Relaxed structures from a DFT study of the recoil ejection of F from the surface of hydroxylated α-Al2O3(0001), with 15.3 bridging OH per nm², then modified (added HF: 0.7 per nm²)

They can include metastable forms, forms that only their symmetry keeps from distorting, and reference structures, such as a clean host or a free molecule. Many lattices were held, and may come from another functional. Learned potentials proposed many of the starting structures, and made any amorphous part.

A slab (49 Al, 1 F, 22 H and 84 O atoms), relaxed in r2SCAN with the first 35 atoms held:
156
Lattice="12.5758 0 0 -6.2879 10.891 0 0 0 23.8" pbc="T T F"
Al 0.001 0 2
Al 8.085 1.556 2
Al 3.594 3.112 2
Al -0.897 4.668 2
Al 7.187 6.224 2
Al 2.696 7.78 2
Al -1.796 9.335 2
O 11.002 0.59 2.137
O 1.299 1.069 2.137
O 3.871 1.453 2.137
O 6.511 2.146 2.137
O 9.383 2.625 2.137
O -0.621 3.009 2.137
O 2.019 3.702 2.137
O 4.892 4.181 2.137
O 7.464 4.565 2.137
O -2.472 5.258 2.137
O 0.401 5.737 2.137
O 2.972 6.121 2.137
O 5.612 6.814 2.137
O -4.091 7.293 2.137
O -1.519 7.677 2.137
O 1.121 8.369 2.137
O 3.994 8.848 2.137
O 6.565 9.233 2.137
O -3.37 9.925 2.137
O -0.498 10.404 2.137
O 2.074 10.789 2.137
Al 5.391 1.038 3.002
Al 0.899 2.594 3.002
Al 8.984 4.149 3.002
Al 4.492 5.705 3.002
Al 0.001 7.261 3.002
Al -4.491 8.817 3.002
Al 3.594 10.373 3.002
Al 2.696 0.519 3.278
Al 10.78 2.075 3.278
Al 6.289 3.631 3.278
Al 1.798 5.186 3.278
Al -2.695 6.743 3.279
Al 5.391 8.298 3.278
Al 0.898 9.854 3.278
O 4.277 0.065 4.277
O 6.79 0.56 4.271
O 9.596 0.933 4.275
O -0.217 1.621 4.278
O 2.297 2.116 4.275
O 5.105 2.489 4.274
O 7.87 3.178 4.276
O 10.382 3.673 4.278
O 0.613 4.045 4.276
O 3.378 4.731 4.278
O 5.891 5.226 4.276
O 8.7 5.6 4.278
O -1.115 6.289 4.281
O 1.399 6.781 4.274
O 4.207 7.155 4.274
O 6.97 7.843 4.277
O -3.09 8.339 4.277
O -0.286 8.711 4.278
O 2.478 9.399 4.278
O 4.991 9.895 4.274
O -4.776 10.268 4.274
Al 8.084 1.558 5.144
Al 3.594 3.109 5.151
Al -0.897 4.667 5.151
Al 7.187 6.222 5.154
Al 2.697 7.774 5.15
Al -1.797 9.336 5.159
Al -6.287 10.888 5.151
Al 5.386 1.038 5.607
Al 0.895 2.594 5.608
Al 8.983 4.154 5.614
Al 4.491 5.704 5.609
Al -0.007 7.26 5.608
Al -4.492 8.816 5.612
Al 3.59 10.371 5.609
O 8.353 0.12 6.46
O 11.181 0.477 6.468
O 1.108 0.964 6.462
O 3.866 1.677 6.46
O 6.695 2.037 6.457
O 9.198 2.519 6.464
O -0.626 3.231 6.462
O 2.204 3.59 6.465
O 4.707 4.072 6.467
O 7.461 4.783 6.464
O -2.286 5.151 6.481
O 0.214 5.63 6.467
O 2.971 6.343 6.461
O 5.795 6.696 6.468
O 8.296 7.183 6.46
O -1.517 7.9 6.48
O 1.302 8.25 6.462
O 3.809 8.74 6.459
O 6.561 9.456 6.46
O -3.184 9.818 6.461
O -0.682 10.301 6.462
Al 2.688 0.516 7.386
Al 10.778 2.07 7.396
Al 6.291 3.624 7.387
Al 1.804 5.186 7.387
Al -2.707 6.752 7.409
Al 5.392 8.293 7.39
Al 0.903 9.838 7.376
Al 12.548 0.017 7.722
Al 8.068 1.57 7.706
Al 3.572 3.13 7.721
Al -0.913 4.676 7.716
Al 7.168 6.236 7.728
Al 2.676 7.807 7.722
Al -1.815 9.364 7.738
F 6.962 0.444 8.537
O 4.061 0.002 8.625
O 9.591 1.099 8.561
O -0.424 1.543 8.625
O 2.443 2.004 8.609
O 5.114 2.632 8.568
O 7.651 3.069 8.627
O -2.038 3.559 8.62
O 0.628 4.212 8.563
O 3.178 4.653 8.626
O 6.045 5.097 8.614
O 8.705 5.786 8.584
O -1.275 6.213 8.64
O 1.551 6.669 8.608
H -0.518 6.833 8.634
O 4.21 7.328 8.572
O 6.763 7.764 8.62
O -2.947 8.237 8.587
H 7.522 8.376 8.644
O -0.266 8.947 8.589
O 2.261 9.333 8.599
O 5.145 9.775 8.614
O -4.774 10.444 8.567
H 4.775 0.664 8.654
H 0.335 2.155 8.651
H 8.408 3.682 8.683
H 3.932 5.273 8.657
H 2.992 9.973 8.669
H 2.819 1.717 9.448
H -1.658 3.25 9.45
H 1.939 6.392 9.445
H 5.538 9.49 9.446
H 9.72 1.294 9.492
H 5.293 2.887 9.476
H 0.821 4.43 9.477
H 6.428 4.828 9.456
H 8.839 6.012 9.516
H 4.382 7.584 9.481
H -2.794 8.035 9.52
H -0.069 9.263 9.475
H -4.602 10.68 9.481
H -1.885 6.358 10.183
O -2.52 6.651 10.894
H -2.13 6.465 11.755
